Computed values

IrLiSiZr (space group F-43m, No. 216) | vdW-DF-cx | lowest zone-center optical phonon frequency (negative if imaginary): 193.5 cm-1
Sn7C (space group Pm), +1.8% shear strain between [001] and [010] | DFT-PBEsol | lowest zone-center optical phonon frequency (negative if imaginary): 18.07 cm-1
Hf3ZrIn2C2 (space group P3m1) | DFT-PBEsol | lowest zone-center optical phonon frequency (negative if imaginary): 49.65 cm-1 | phonon contribution to the basal-plane electrical resistivity at room temperature: 9.307 μΩ cm | ρc (phonon-limited, 300 K): 48.99 μΩ cm | electron-phonon coupling parameter: 0.160 | electron mean free path λ (300 K): 16.14 nm
stannite-type silver zinc tin sulfide, -0.5% biaxial strain in the (110) plane | DFT (r2SCAN) | lowest zone-center optical phonon frequency (negative if imaginary): 43.56 cm-1